Computed values

gaseous SbCl2(NEtMe), name: dichloro(ethylmethylamido)antimony | ωB97X-D3(BJ) | shortest Sb-Cl distance (center to ligand) 2.334 Å | longest Sb-Cl distance (center to ligand) 2.357 Å | Sb-N distance 1.975 Å | Cl-Sb-Cl angle 94 degrees | smallest Cl-Sb-N angle 96 degrees | largest Cl-Sb-N angle 99 degrees